{"compound": "monoclinic HfO2", "space_group": "P21/c", "system": "hydrogen–nitrogen defect pair (H_i–N_O), charge -1, spin 1/2, on the O site with 3 Hf at a mean 2.08 Å, about C1 symmetry, nucleus: Hf with 7 O at 2.08 to 2.25 Å, 3.26 Å from the atom with the most spin", "method": "PBEsol on HSE06 geometries", "remark": "hardly checked against measurements for such a metal; this charge is never the stable one; the orbital term is left out, and may be large; the isotropic part lacks core polarization", "isotropic component of the ¹⁷⁷Hf hyperfine tensor [MHz]": -11.1, "¹⁷⁷Hf dipolar HFC A_dip (A∥ = A_iso + 2A_dip) [MHz]": 5.10}
{"compound": "nitrogen substituting for oxygen in amorphous Ga2O3", "system": "mean across sites", "method": "HSE06", "remark": "a learned potential made the glass; not checked against measurements, and a related check on crystals missed; the RPA puts such levels lower in energy", "(-1/+1) transition level below the conduction band [eV]": 1.57}
{"compound": "reaction Ru(Me-amd)2(CO)2(g) + 10 N2O(g) → Ru(s) + 6 CO2(g) + 4 HCN(g) + 7 H2(g) + 10 N2(g)", "system": "Me-amd: N,N'-dimethylacetamidinate", "method": "ωB97M-V with measured sublimation enthalpies", "remark": "this method missed its lab check", "ΔH_298K for the reaction [eV]": -24.94}
{"compound": "the C54 TiSi2(001) / Si-terminated fluorite NiSi2(111) junction", "system": "listed from the bottom up, matched at 7:12 surface cells, strained by up to 2.5%, each crystal's close-packed rows turned from the last one's by 18°, with a the shortest axis and c the longest", "method": "PBEsol", "remark": "the same calculation in r2SCAN missed its lab check; an idealized interface", "work of adhesion of NiSi2 on TiSi2 [J m⁻²]": 2.17}
{"compound": "the gas-phase reaction Mn(CO)5 → Mn(CO)4 + CO", "method": "r2SCAN-D4//PBE0-D3(BJ)", "remark": "this method missed its lab check; a ground state's spin is unsure", "bond dissociation enthalpy at 298 K [kJ/mol]": 200.2}
{"compound": "β-Si3N4", "space_group": "P63/m", "system": "Sb on N's site, charge +2, on the N site with 3 Si at 1.73 Å, atom: Si with 3 N at 1.69 to 1.70 Å and 1 Sb at 2.36 Å, 2.4 Å from the defect", "method": "PBEsol ΔSCF on r2SCAN geometries", "remark": "such values missed their lab check; the frozen core may make Si's shifts 10 to 20% too large", "binding-energy shift of the Si 2p photoemission peak from its position in the defect-free material [eV]": 0.69}
{"compound": "anatase TiO2 with 2 Sc for Ti and 2 Ta for Ti in 8 formula units", "system": "lowest arrangement found, stress-free, space group P-1, the ideal anatase cell's axes a ≤ b", "method": "LDA", "remark": "the same calculation in PBEsol on the r2SCAN+rVV10 structure missed its lab check", "optical dielectric constant along the a axis": 5.87, "clamped-ion permittivity along the b axis": 5.66, "high-frequency dielectric constant along c": 5.25}
{"compound": "amorphous InGaZnO4 (cooled at 3 K/ps)", "system": "O atom (bonded to 1 In, 1 Ga and 2 Zn at 1.84 to 2.20 Å), defect-free, quenched sample 8", "method": "r2SCAN with semicore states", "remark": "such values missed their lab check; a learned potential made the glass", "¹⁷O QCC (C_Q) [MHz]": 3.80}
{"compound": "PH3 on 4H-polytype SiC(0001) whose top Si atoms each carry one H", "system": "not dissociated, surface concentration 1.02E14 cm-2", "method": "r2SCAN+rVV10", "E_def(surface) [eV]": 0.00, "E(adsorbate in adsorbed geometry) − E(relaxed free adsorbate) [eV]": 0.00, "ΔE_int of the deformed adsorbate and slab [eV]": -0.12, "nonlocal vdW term of the adsorption energy [eV]": -0.10, "ΔZPE of adsorption [eV]": 0.02, "highest harmonic ν̃ of the adsorbate [cm^-1]": 2401}
{"compound": "the reaction CH2C(CH2)OH* → CH2C(CH2)O* + H* on Cu(111)", "method": "RPBE//rev-vdW-DF2", "remark": "not checked against measurements", "Δ_rE for separately adsorbed species [eV]": 0.27}
{"compound": "homogeneous gas reaction in which Co(CH2CHCH2)(CO)2 oxidatively adds SiH2Cl2 to afford CoH(CH2CHCH2)(SiHCl2)(CO)2", "method": "collision-limit rate theory on ωB97M-V//ωB97X-D3(BJ)", "remark": "this method missed its lab check on rates; no saddle was found, and the real rate may be far lower; a species has a lower, rearranged form; may be far slower at low pressure; the bond is only partly broken in the product", "upper bound on log₁₀(k_∞/k_coll) at 200 °C": -0.4, "upper bound on log₁₀(k_∞/k_coll) at 300 °C": -1.2, "upper bound on log₁₀(k_∞/k_coll) at 400 °C": -1.8}
{"compound": "gaseous CoH2⁺", "system": "triplet, rearranged, cation of: cobalt dihydride", "method": "ωB97X-D3(BJ)", "Hirshfeld atomic charge of Co [e]": 0.80, "Hirshfeld charge q(H) per atom [e]": 0.10, "spin population (Hirshfeld) of the cobalt atom": 1.99, "Hirshfeld N_α − N_β for each H atom": 0.01}
{"compound": "Al(Me-amd)(CH3) on CoAl(110), mixed Al/Co termination", "system": "Me-amd: N,N'-dimethylacetamidinate", "method": "r2SCAN+rVV10//rev-vdW-DF2", "remark": "the same calculation in rev-vdW-DF2 missed its lab check; the slab's lower magnetic state isn't used", "formation energy ΔE_f with respect to solid aluminum and gaseous CH4, NH3 and H2 [eV]": 2.52}
{"compound": "Si3Ge (P-4m2) doped with boron to 3.8×10²⁰ cm⁻³ (3.12% of the germanium sites)", "system": "non-SOC calculation, ordered alloy host at its undoped r2SCAN lattice constants, periodic neutral impurity array", "method": "TASK on r2SCAN geometries", "remark": "the same calculation in HSE06 missed its lab check", "theoretical bandgap shift upon doping, measured between the host-like band edges [eV]": 0.003}
{"compound": "Mo(110) (clean surface)", "system": "reaction MoOCl4 → MoOCl3* + Cl* at a full inhibitor layer of trimethoxy(propyl)silane (bound by Si(nPr)(OMe)3 → SiC5H13O2* + CH2O* + ½ H2; 2.0 per nm²), A = 1.54 nm² per cell", "method": "rev-vdW-DF2//r2SCAN+rVV10", "remark": "not checked against measurements; an unconfirmed saddle; the inhibitors move aside, over an unknown barrier", "transition-state energy relative to the separated reactants [eV]": -3.33, "activation energy from the adsorbed state [eV]": 0.14}
{"compound": "2H-AlN", "system": "vacancy–oxygen defect pair (V_N–O_N), charge -1, spin 1/2, about Cs symmetry, nucleus: N with 4 Al at 1.86 to 1.91 Å, 3.46 Å from the atom with the most spin, mean of 2 alike", "method": "HSE06", "¹⁴N HFC principal value A_ii (lowest in magnitude) [MHz]": 20.8, "¹⁴N principal hyperfine coupling constant (middle by magnitude) [MHz]": 20.9, "largest-magnitude principal value of the ¹⁴N hyperfine tensor [MHz]": 28.1, "part of the ¹⁴N hyperfine constant a_iso due to core-electron spin polarization [MHz]": -1.97}
{"compound": "Hf(HN(CH3)2)N adsorbed on Hf/N-terminated HfN(100)", "method": "rev-vdW-DF2", "remark": "the program warned about an electronic state", "minimum bond length from adsorbed-species hafnium to surface nitrogen [Å]": 2.17, "shortest Hf-Hf bond length at the adsorbate/surface interface [Å]": 2.99, "minimum bond length from adsorbed-species nitrogen to surface hafnium [Å]": 2.00, "maximum Hf–N bond distance in the adsorbate [Å]": 2.38, "d(C–N) in the adsorbate [Å]": 1.48}
{"compound": "polar orthorhombic Hf0.5Zr0.5O2 whose cation sites are 6.25% La and 6.25% Sc, with 3.12% of the O sites vacant to compensate", "system": "zero stress, single Hf14Zr14La2Sc2O62 SQS, single domain, axis 1 ∥ long axis, axis 3 ∥ P (fluorite reference)", "method": "r2SCAN+rVV10", "remark": "not checked against measurements; the polar phase is strongly distorted", "elastic constant C11 [GPa]": 318, "elastic constant C22 [GPa]": 391, "elastic constant C33 [GPa]": 391, "elastic constant C23 [GPa]": 135, "elastic constant C13 [GPa]": 115, "elastic constant C12 [GPa]": 134}
{"compound": "a-SiO2 with an OH site density of 4.1 sites/nm²", "system": "MoF6 adsorbed on a full inhibitor layer of trimethoxy(propyl)silane (bound by Si(nPr)(OMe)3 + H* → SiC5H13O2* + CH4O; 2.8 per nm²), less one molecule per cell,, A = 1.45 nm² per cell", "method": "optB88-vdW//r2SCAN+rVV10", "remark": "not checked against measurements; one patch of a glass that a learned potential made; the slab has a lower form", "molecular E_ads, negative for exothermic adsorption [eV]": -0.69}
{"compound": "gaseous TiF(OH)⁻", "system": "anion of: fluoro(hydroxo)titanium", "method": "ωB97M-V//ωB97X-D3(BJ)", "spin multiplicity of the ground state": 2}
{"compound": "bare NiAl(110)", "system": "Cl atom (in Cl3MoO; bonded to Mo, and to Al of the surface; Cl-Mo 2.52 Å, Cl-surface Al 2.44 Å) of reacted MoOCl4 (split into Cl3MoO (on Al and Ni) and Cl (on Al and Ni)), coverage 1.08 per nm²", "method": "r2SCAN ΔSCF on r2SCAN+rVV10 geometries", "remark": "not checked against measurements; other products may be lower", "ΔBE(Cl 2p3/2) vs. Cl bonded to Mo in MoOCl4(g) (adsorbate-free surface work function Φ added) [eV]": -2.42, "Cl 2p3/2 CLS in the initial-state approximation, relative to Cl bonded to Mo in gas-phase MoOCl4, after addition of the adsorbate-free slab's work function [eV]": -0.38, "final-state term of ΔBE(Cl 2p3/2) vs. Cl bonded to Mo in gas-phase MoOCl4, after adding the work function Φ of the adsorbate-free surface [eV]": -2.04}
{"compound": "CH3CH2CH2 adsorbed on Si-terminated C49-TiSi2(021) (axes a < c < b)", "method": "optB88-vdW//rev-vdW-DF2", "remark": "the same calculation in rev-vdW-DF2 missed its lab check", "ΔE_form (ref. CH4(g) and H2(g)) [eV]": 0.93}
{"compound": "bare Ir(111) slab", "system": "surface Ir atom (bonded to 9 Ir, and to Si of the adsorbate; level with the adsorbate-free surface's top heavy atom) beside intact adsorbed SiCl4, adsorbate coverage of 0.98 per nm²", "method": "r2SCAN ΔSCF on r2SCAN+rVV10 geometries", "remark": "its lab check passed, but had no case like this; at best metastable, as a reacted form is lower", "Fermi-referenced Ir 4f7/2 XPS binding energy calibrated to a single measured peak [eV]": 60.52, "ΔE_B(Ir 4f7/2) relative to the substrate line [eV]": -0.28, "Ir 4f7/2 core-level shift excluding final-state screening, relative to the same line of the substrate [eV]": -0.51, "Ir 4f7/2 final-state shift vs. the substrate line [eV]": 0.23}
{"compound": "In-substituted wurtzite AlN (25% of all cation sites) with substitution limited to every second c-plane cation layer", "system": "Al36In12N48 supercell, zero stress, monodomain", "method": "r2SCAN+rVV10", "frozen-ion piezoelectric stress coefficient e33 [C m⁻²]": -0.57, "internal-strain contribution to the piezoelectric constant e33 [C m⁻²]": 1.75, "frozen-ion elastic constant C33 [GPa]": 445}